Calculated properties

Calculations on a neutral carbon vacancy (VC) in CHf2N3Nb2 (space group P4/mmm, no. 123) (32-site supercell) with r²SCAN yield a mean outward NN displacement Δr around the defect of -0.009 Å and a maximum host-atom displacement of 0.021 Å.